Simulation summary

BaAg₂IrF₈ (P2/m) was studied in PBEsol, where its electronic density of states near the Fermi level (within about 0.4 eV) equals 0.469 states/eV per atom, its spin polarization ratio near the Fermi energy equals -41.16 % and its highest spin moment of any atom equals 0.416 Bohr magnetons.

Within LDA, C2As2Te3 (Pnma) (remark: doubtful: it includes the strain energy of another functional's geometry) is found to have a formation energy from the elements of 1.22 eV atom⁻¹.

TaSe2 (Fmm2) (-2% biaxial strain in the (010) plane) was studied in r2SCAN+D3(BJ), where its electronic density of states near the Fermi level (within about 0.2 eV) equals 0.760 states/eV per atom, its Fermi velocity averaged over the Fermi surface equals 2.761 10⁵ m/s, its strain energy per atom equals 12.85 meV per atom and its mean in-plane stress (negative in compression) equals -4.765 GPa.

Within r2SCAN+rVV10, Mg₂OsGa₃ (R-3m) is found to have a calculated energy band gap of 0.00 eV.

Within PBEsol, Ag₃TlHfS₄ (P-43m) (remark: doubtful) is found to have an effective mass of electrons of 0.50 m₀.

Within HSE06, HgSnSeTe (P63mc) is found to have a calculated energy band gap of 0.62 eV.

PS₂ (P-3m1) was studied in LDA (VWN), where its electronic density of states near the Fermi level (within about 0.2 eV) equals 0.353 states/eV per atom and its Fermi velocity averaged over the Fermi surface equals 6.138 10⁵ m/s.

C₈H₁₄O₄ (P1) (pressurized to 2 GPa) was studied in PBEsol+D3 (remark: doubtful), where its effective mass of electrons equals 7.23 m₀.